Sc at the bcc Mo Σ5 (310)[001] symmetric tilt GB (area per solute atom of 0.78 nm²) was studied in DFT (PBEsol) (remark: the same calculation in r2SCAN missed its lab check), where its segregation energy from a substitutional site in bulk Mo (negative if bound) (most stable site) equals -0.29 eV.